| Compound | Space group | Case | Method | Mean atomic volume [Å³/atom] |
|---|---|---|---|---|
| Ge₂PbSn | Pmm2 | +1.6% uniaxial strain along [001] | DFT-PBE | 31.7 |